First-principles data

When Si3Ge:Al (P-4m2, [Al] = 7.5×10²⁰ cm⁻³, 2.08% of Si sites) (ordered alloy, periodic array of neutral dopants, site beside 2 Si and 2 Ge, at the undoped r2SCAN lattice, site symmetry mm2, no spin-orbit coupling) is calculated with HSE06 on r²SCAN geometries (remark: this method missed its lab check; another form is close in energy, and other methods may prefer it), the calculated change in the band gap on doping (between the host-like band edges) is -0.091 eV.
We ran ωB97X-D3(BJ) on gaseous SbCl2(NMe2)⁺ (doublet, cation of: dichloro(dimethylamido)antimony) and found that its Sb-Cl distance (center to ligand) is 2.288 Å, its Sb-N distance is 2.177 Å, its Cl-Sb-Cl angle is 98 degrees, its smallest Cl-Sb-N angle is 90 degrees and its largest Cl-Sb-N angle is 91 degrees.
We ran PBEsol on r²SCAN+rVV10 geometries on a free-standing (111) slab of polar orthorhombic (Pca21) HfO2 with 3 cation layers (P ∥ c, 4 H2O(ads) per face and 1 H⁺ transferred (+ face → − face) per 45 Å² cell) (remark: not checked against measurements) and found that its surface energy (mean of both faces, relative to the crystal and free H2O at 0 K) is -0.42 J/m2, its energy relative to the bulk monoclinic (P21/c) phase and free H2O at 0 K is -136.9 meV per cation, its energy of the crystal that it was cut from relative to the bulk monoclinic (P21/c) phase is 60.0 meV per cation and its energy change from the bare film (per cell, taking up H2O, negative if favorable) is -9.907 eV.
We ran r²SCAN+rVV10 on C2H6 precursor or reactant on an unpassivated monoclinic ZrO2(-111) surface (0.75 intact molecules per nm²) and found that its adsorption energy (negative if bound) is -0.41 eV.